First-principles data

Crystal & Symmetry & Case & Theory & DOS near E$_F$ (about ±0.2 eV) [states/eV per atom] \\
\hline
fluorite-type CoSi2 & Fm-3m & (111) surface, 15.3 Å film & PW91 & 0.466 \\
TiTaS2Te2 & C2/m & sheet, 1 layer & DFT-LDA & 0.608 \\